Simulation summary

Crystal & Space group & System & Functional & Remark & Result \\
\hline
TiO$_{2}$ (rutile phase, 8-f.u. supercell, 1 Ti replaced with Sn) & - & (001) film at -2% biaxial strain, space group Immm, the ideal rutile cell's axes a ≤ b, single domain at 0 K and fixed strain & r2SCAN+rVV10 with PBEsol's Born charges and ε∞ & this method missed its lab check; functionals give different space groups; undoped rutile TiO2 comes out much too soft & cross-plane relative permittivity ε$_{r}$ from the D–E chord between ±1 MV/cm 166; out-of-plane ΔP at 1 MV/cm 14.58 μC cm⁻²; electrostatic energy density stored at 1 MV/cm along the film normal 6.45 J/cm³ \\
strontium-doped ZrO$_{2}$, antipolar orthorhombic phase (Pbca), 3.12% of cation sites doped, 1.56% of oxygen sites vacant as compensation & - & 0% biaxial strain relative to the polar phase's (111) plane, lowest-energy orientation for this phase, one Zr$_{31}$SrO$_{63}$ SQS cell & HSE06 on r2SCAN+rVV10 geometries & not checked against measurements & computed band gap (counting any defect levels) 5.3 eV \\
GaN (space group P63mc) doped with 2.7×10²¹ cm⁻³ O (6.25% of the N sublattice) & - & neutral dopants on a regular lattice, r2SCAN cell of the dopant-free crystal, SOC off & TASK on r2SCAN geometries & the same calculation in HSE06 missed its lab check & computed energy gap change due to doping, between the band edges of host character -0.377 eV \\
NaCl-type AlN with Ga substituting 33.3% of the cations & - & unstressed, disorder represented by a single Al$_{32}$Ga$_{16}$N$_{48}$ quasirandom cell & GGA-PBEsol & - & lattice parameter a 4.108 Å \\
4H-SiC(0001), with one OH on each top Si atom & - & ordered monolayer of the aminosilane C22H49NSi (O-H* + R-SiMe2(NMe2) → O-SiMe2R* + HNMe2, R = octadecyl), 2.44 molecules per nm², 1 per cell & r2SCAN+rVV10 on rev-vdW-DF2 geometries & not checked against measurements; on the hexagonally stacked one of this polytype's two terraces & ΔE$_{rxn}$ per molecule (vs uncoated surface + gas, negative if favourable) -1.49 eV \\
cubic Laves phase LaPt$_{2}$ & - & crystal structure from r2SCAN & LAK & - & Sharvin conductance per unit area through the (001) plane 0.281 ×10¹⁵ S/m²; Sharvin conductance per unit area through the (110) plane 0.295 ×10¹⁵ S/m²; Sharvin conductance per unit area through the (111) plane 0.302 ×10¹⁵ S/m² \\
a-Si$_{3}$N$_{4}$ with an areal density of 4.3 per nm² for NH$_{2}$ and 4.3 per nm² for NH & - & reaction N-H* + Ru(EtCp)2 → N-Ru(EtCp)* + EtCpH (Ru(EtCp)2 = bis(ethylcyclopentadienyl)ruthenium) at a full inhibitor layer of butanoic acid (bound by nPrCOOH + NH2* → C4H7O2* + NH3; 4.3 per nm²), less one molecule per cell,, cell footprint 1.16 nm², gas pressure set to 10 Pa & transition-state theory on r2SCAN+rVV10 & not checked against measurements; an unconfirmed saddle; its edge-sharing tetrahedra may be unusually reactive; one patch of a glass that a learned potential made; the separated products may be too high; the slab has a lower form; with estimated vibrations & log10 of the net rate per site in s⁻¹ at 150 °C, ignoring competing reactions -39.6; log10 of the net rate per site in s⁻¹ at 250 °C, ignoring competing reactions -32.3; log10 of the net rate per site in s⁻¹ at 350 °C, ignoring competing reactions -27.3 \\
silicon-doped ZrO$_{2}$, antipolar orthorhombic phase (Pbca), dopant concentration 6.25% of cation sites & - & -1% biaxial strain relative to the polar phase's (111) plane, lowest-energy orientation for this phase, one Zr$_{30}$Si$_{2}$O$_{64}$ SQS cell & r2SCAN+rVV10 & - & average QTAIM atomic charge of Si 3.27 e; average QTAIM atomic charge of Zr 2.69 e; average QTAIM atomic charge of O -1.36 e \\
Co(0001) with an adatom & - & reaction Co* + 2 HCl(g) + CO(g) → CoCl2(CO)(g) + H2(g) at the added Co atom (originally bonded to 3 Co), 1.31 nm² cell & r2SCAN+rVV10 & not checked against measurements; another spin state is close in energy & total reaction energy per atom removed -0.73 eV \\
Mo(NMe2)4 adsorbed on TiN(111), with a full layer of O in the places of the next N, and H on one O in three & - & coverage 1.08 per nm², reacted: MoC8H27N4 (with H3 from the surface, on O) & vdW-DF2 & not checked against measurements; an idealized termination; other products may be lower & adsorption energy with surface reaction, referenced to the gas-phase molecule (exothermic negative) -2.11 eV \\
SrH → Sr + H (gas phase) & - & - & CCSD(T)//ωB97X-D3(BJ) & not checked against measurements & BDE(0 K) 1.63 eV \\
CH4 adsorbed on Ru/Si-terminated CsCl-type RuSi(110) & - & - & RPBE//rev-vdW-DF2 & the same calculation in rev-vdW-DF2 missed its lab check & adsorption energy E$_{ads}$ (negative = bound) 0.08 eV \\
perovskite-type SrTiO$_{3}$ with 2 Nd and 1 vacancy, both on the Sr sublattice, per 4 formula units & - & lowest-energy configuration found, relaxed to zero stress, space group Cm & GGA-PBEsol & not checked against measurements & softest optical mode frequency at Γ (19 atoms per cell, LO-TO splitting not included) 49 cm-1; maximum optical phonon frequency at Γ (19-atom cell, LO–TO splitting neglected) 825 cm-1 \\
single Cl adatom on the Pt(111) surface & - & - & r2SCAN+rVV10 & the program warned about an electronic state & nearest-neighbour distance to Pt at the saddle point for the most facile hop 2.28 Å; height above the topmost atom of the clean surface at the saddle point of the lowest-barrier hop 2.29 Å; net Bader charge at the saddle point of the lowest-energy hopping path -0.36 e; adatom spin moment magnitude (Hirshfeld) at the lowest-barrier hopping saddle point 0.00 Bohr magnetons \\
substitutional defect Y_Mo in an unsupported 2H-MoTe$_{2}$ sheet one monolayer thick & - & - & HSE06 hybrid DFT & such sites, shapes and spins missed their lab check & net Bader charge of Y in the -1 charge state 1.65 e; nearest-neighbor Y–Te distance in charge state -2 2.92 Å; net Bader charge of Y in the -2 charge state 1.64 e \\
Ge(111), with one H on each top Ge atom & - & etch step (*Ge)3GeH + HF(g) + H2O(g) → (*Ge)3GeF + H2(g) + H2O(g) (HF replacing H, with H2O as the proton's relay), 1.25 nm² cell & transition-state theory on HSE06-D3(BJ)//r2SCAN+rVV10 & r2SCAN+rVV10 missed its lab check on barriers & log₁₀[k(25 °C)/s⁻¹] for reaction from the adsorbed complex -14.3; log₁₀[k(250 °C)/s⁻¹] for reaction from the adsorbed complex -3.6; log₁₀[k(600 °C)/s⁻¹] for reaction from the adsorbed complex 2.0 \\
H/Ir(100) with 3.4 H atoms nm⁻² adsorbed on the originally clean surface & - & removal of one surface atom as Ir(g), lateral cell area of 1.18 nm² & r2SCAN+rVV10 & not checked against measurements; an upper bound & E$_{rem}$, lowest value among the sites found, any ligands sourced from the surface 8.88 eV \\
gas-phase reaction Mo(Me-amd)3 + NH3 → Mo(NH2)(Me-amd)2 + HMe-amd & - & Me-amd: N,N'-dimethylacetamidinato & PBE0-D3(BJ) & not checked against measurements; the saddle lies below the separated products; the reactants first form a complex; the barrier from the reactants' complex may be much higher & one-step activation enthalpy at 298 K relative to the separated reactants -24.2 kJ mol⁻¹; single-step activation entropy from isolated reactants at T = 298 K, p = 1 bar -178 J/(mol K) \\
gaseous SbHMe2 & - & name: hydridodimethylantimony & binary-encounter-Bethe (BEB) theory on Hartree-Fock orbitals with an ωB97M-V threshold & not checked against measurements & total electron-impact ionization cross section at 70 eV 11.1 Å²; total electron-impact ionization cross section at 100 eV 10.4 Å²; total electron-impact ionization cross section at 200 eV 7.84 Å²; total electron-impact ionization cross section at 500 eV 4.42 Å²; total electron-impact ionization cross section at 1000 eV 2.63 Å² \\
α-Al2O3 & R-3c & N on O's site next to N on O's site, charge +2, C1 symmetry, atom: the other of the defect's two N, with 1 N and 3 Al as neighbours & r2SCAN meta-GGA & - & maximum eigenvalue of the atom's 3×3 on-site Hessian block (all other atoms frozen) 49.1 eV/Å²; on-site force constant along the intermediate principal axis (all other atoms fixed) 16.2 eV/Å²; on-site IFC (softest axis, other atoms fixed) 11.1 eV/Å² \\
decomposition of surface-bound CF$_{3}$C(O)CC(O)O to surface-bound CF$_{2}$C(O)CC(O)O and fluorine adatom on Cu(111) & - & - & rev-vdW-DF2 & not checked against measurements & energy change of the surface reaction, each species adsorbed on its own 0.66 eV \\
wurtzite GaN & P63mc & Fe on Ga's site next to interstitial H, charge +1, C3v symmetry, local vibrational mode: the highest of 3, mainly a stretch of N-H & r2SCAN meta-GGA & - & harmonic frequency shift on replacing the defect's hydrogen with deuterium -933.8 cm-1; harmonic isotopic frequency ratio ω_H/ω$_{D}$ (D substituted for the H atom of the defect) 1.372; harmonic ¹⁴N → ¹⁵N isotope shift for an N atom 1.02 Å from the defect H atom -6.9 cm-1 \\
Si(110) with adsorbed H covering the rest of the surface & - & band of the bend of SiH bonded to Ge and two Si (2 modes per cell) at the reacting site before the step SiH4(g) → SiH3* + H* (at two bonded surface atoms (bare Ge and bare Ge)), lateral cell size 1.3 nm² & GGA-PBEsol & - & intensity-weighted centroid of the harmonic frequencies 583 cm-1 \\
reduced-density amorphous InGaZnO$_{4}$ (ρ = 5.53 g cm⁻³) & - & Zn atom (bonded to 4 O at 1.87 to 2.12 Å), sample 5, generated by quenching, no defect introduced & HSE06 on r2SCAN geometries & such values missed their lab check; a learned potential made the glass & ⁶⁷Zn quadrupole coupling constant (C_Q) -24.9 MHz \\